When a (0001)-oriented surface of hexagonal close-packed lutetium (film thickness 13.4 Å) is calculated with DFT (PBE) (remark: doubtful: it includes the strain energy of another functional's geometry), the γ_surf is 1.29 J/m^2.